* HfO2 in the monoclinic P21/c phase with cation-site fractions of 12.5% La and 6.25% Ce and a compensating O-site vacancy fraction of 3.12%, σ = 0, single SQS configuration, Hf26La4Ce2O62: r²SCAN+rVV10 orientationally averaged static dielectric constant, clamped cell 20.1, smallest principal static relative permittivity, strain-clamped 17.2, middle eigenvalue of the static dielectric tensor at fixed strain 21.2, largest principal static relative permittivity ε^S 22.1